Simulation summary

With hybrid DFT (HSE06), we obtain for a nearest-neighbor Ge_Al–V_N pair in aluminium nitride (AlN) (charge -3, spin 1/2, about Cs symmetry, nucleus: N with 4 Al at 1.88 to 1.92 Å, 3.76 Å from the atom with the most spin, mean of 2 alike) an isotropic ¹⁴N hyperfine coupling a of 11.2 MHz, an axial ¹⁴N hyperfine coupling b (A∥ = a + 2b) of 1.63 MHz, a quadrupole coupling eQVzz/h of ¹⁴N of 0.12 MHz, a field-gradient asymmetry η of 0.67, a net spin on the atom (in its Voronoi cell) of 0.036 electrons and a net s spin on the atom (in its PAW sphere) of 0.004 electrons.